Calculated properties

Calculations on ZrPt3S4Se4 (space group P2/m, No. 10) with r2SCAN+rVV10 (remark: doubtful: it includes the strain energy of another functional's geometry) yield an E_form of -0.7 eV/atom.